DFT results

HfZrTi₂As₂ [Cmcm] was studied in PET-MAD-S 1.6 (machine-learned potential), where its bulk modulus equals 124 GPa. Zr₃IrNi₂Zn₃ [P6̄2m] was studied in DFT-PBEsol, where its bulk modulus equals 153 GPa. Within PET-OMAD-S (machine-learned potential), Hf₃AlN [Cmcm] is found to have a bulk modulus of 140 GPa. Experimentally, Hf3AlN (phase not stated) has a bulk modulus of 149 GPa (ceramic). Within DFT-r2SCAN, Hf3Zr2Nb2N7 [R3m] is found to have a bulk modulus of 281 GPa. SrLa₂SnO₆ [P2₁/c] was studied in DFT-PBEsol, where its bulk modulus equals 97 GPa. Ti₂TaAl₃ [Cmmm] was studied in PET-OMAD-S (machine-learned potential), where its bulk modulus equals 119 GPa. Ba₃Ag₂Sn₂ [C2/m] was studied in MACE-MPA-0 (machine-learned potential), where its bulk modulus equals 25 GPa. K2CuIrH6 [P-3m1] was studied in DFT-PBEsol, where its bulk modulus equals 27 GPa. Within MACE-MPA-0 (machine-learned potential), NbVAl₂ [P4/mmm] (remark: doubtful: the cell is unstable against strain in DFT) is found to have a bulk modulus of 169 GPa. Mo2IrCo [P4/mmm] was studied in DFT-PBEsol, where its bulk modulus equals 309 GPa. Within DFT-PBEsol, Ag6Al [R-3] is found to have a bulk modulus of 119 GPa. NiAs-type nickel polonide was studied in DFT (LDA), where its bulk modulus equals 106 GPa. Within PET-OMat-S (machine-learned potential), Co₂Pt₂Ni₄Si₃Ge [I4mm] is found to have a bulk modulus of 194 GPa. Within DFT-r2SCAN, copper monosulfide [F4̄3m] is found to have a bulk modulus of 91 GPa. Within DFT-PBEsol, FeCo₄Ni₄ [I4/mmm] is found to have a bulk modulus of 231 GPa. Cr3Si-type Ta₃Pt was studied in DFT-PBEsol, where its bulk modulus equals 244 GPa. Within DFT-r2SCAN, Sc₆Ru₅ [Immm] is found to have a bulk modulus of 122 GPa. Within EAM (force field), FeCoNi₃Pt₃ [C2/m] is found to have a bulk modulus of 202 GPa. Al5GaSi6P6 [Cm] was studied in PET-OMat-S (machine-learned potential), where its bulk modulus equals 82 GPa. Within DFT-PBEsol, Ti₅Ru₄Cu [P4/m] is found to have a bulk modulus of 212 GPa. Within DFT-PBEsol, double perovskite Sr₂IrCuO₆ (remark: not the ground state) is found to have a bulk modulus of 133 GPa. Mg2Hf2Pt4Sb3As [C2] was studied in PET-OMAD-S (machine-learned potential), where its bulk modulus equals 113 GPa. Within PET-OMat-S (machine-learned potential), In₃AlGa₂N₅As [Cm] is found to have a bulk modulus of 110 GPa. MgCd₄O₅ [I4̄] was studied in SevenNet-l3i5 (machine-learned potential), where its bulk modulus equals 100 GPa. Within PET-MAD-S 1.6 (machine-learned potential), Nb₃Ru₃GeSi₂ [P6̄2m] is found to have a bulk modulus of 209 GPa. CaScTiPt₂ [I4̄m2] was studied in SevenNet-0 (machine-learned potential), where its bulk modulus equals 90 GPa. Within DFT-PBEsol, Zr₄CN₂O [Cmmm] is found to have a bulk modulus of 240 GPa. Within PET-OMat-S (machine-learned potential), Zr2NiGeSi [C2/m] is found to have a bulk modulus of 146 GPa. Within DFT-PBEsol, La₂Pt₈NiPd [P6̄m2] is found to have a bulk modulus of 196 GPa. Within DFT-PBEsol, Mg₅IrPd₄ [P4/mmm] is found to have a bulk modulus of 114 GPa. Within PET-OMat-S+D3(BJ) (machine-learned potential), MgCd₃ZnTe₅ [R3m] is found to have a bulk modulus of 40 GPa. Within DFT-r2SCAN, SrFeRuO₆ [P312] is found to have a bulk modulus of 112 GPa.